crystal, symmetry, system, theory, remark, result
cubic Pt, Fm-3m, "tensile axis ∥ [100], all other σij = 0", r²SCAN, "a lower, probably false magnetic state was set aside; past the first instability in r2SCAN", "d(Pt–Pt) (most elongated Pt–Pt bond, tensile strain ε = 7.5%) 2.857 angstrom; d(Pt–Pt) (most elongated Pt–Pt bond, tensile strain ε = 10%) 2.884 angstrom; d(Pt–Pt) (most elongated Pt–Pt bond, tensile strain ε = 12.5%) 2.914 angstrom; d(Pt–Pt) (most elongated Pt–Pt bond, tensile strain ε = 15%) 2.946 angstrom; d(Pt–Pt) (most elongated Pt–Pt bond, tensile strain ε = 17.5%) 2.978 angstrom; d(Pt–Pt) (most elongated Pt–Pt bond, tensile strain ε = 20%) 3.012 angstrom"
orthorhombic PtSi, Pnma, "MnP-type, b < a < c, uniaxial tension along [100], all other stress components relaxed", r²SCAN, "in r2SCAN the structure is unstable, or nearly so, even before it's strained", "d(Pt–Pt) (most elongated Pt–Pt bond, tensile strain ε = 0%) 2.884 angstrom; d(Pt–Pt) (most elongated Pt–Pt bond, tensile strain ε = 1%) 2.911 angstrom; d(Pt–Pt) (most elongated Pt–Pt bond, tensile strain ε = 2.5%) 2.950 angstrom; d(Pt–Pt) (most elongated Pt–Pt bond, tensile strain ε = 5%) 3.017 angstrom; d(Pt–Pt) (most elongated Pt–Pt bond, tensile strain ε = 7.5%) 3.084 angstrom; d(Pt–Pt) (most elongated Pt–Pt bond, tensile strain ε = 10%) 3.151 angstrom"